First-principles data

We ran r²SCAN on the point defect Ag_In in cubic TaNb6In (space group No. 200) (sublattice concentration 1/4) and found that its a-axis lattice constant is 5.281 Å, its average bond length at the dopant site (12 nearest neighbors) is 2.939 Å and its ΔV_atom/V_atom is -0.481 %.
When A15 Nb3Ge (space group No. 223) is calculated with PBEsol, the N(E) within ~0.4 eV of EF is 1.108 states/eV per atom.
We ran r2SCAN+D3(BJ) on the point defect V_Ga^× (site 3 of 8) in triclinic ordered GaSe0.375S0.625 (space group No. 1) (32-atom supercell, referenced to the pure elements) (remark: doubtful) and found that its defect formation enthalpy ΔHf is 2.77 eV.
When a substitutional Zn impurity at the B site in LiBaBO3 (space group P21/c) (sublattice concentration 1/8) is calculated with r2SCAN+rVV10, the total magnetization of the cell is 1 μ_B and the largest atomic spin magnetic moment is 0.311 μ_B.